When Tl2CoI4 (P21/m) is calculated with r²SCAN+U+rVV10, the crystal density is 5.99 g/cc and the decomposition energy (negative if stable) is -1 meV atom⁻¹.

When tetragonal Ba₂TcO₄ (#139) is calculated with r²SCAN, the crystal density is 6.67 g/cc, the decomposition energy (negative if stable) is -25 meV atom⁻¹ and the crystal binding energy relative to isolated atoms is 5.67 eV atom⁻¹.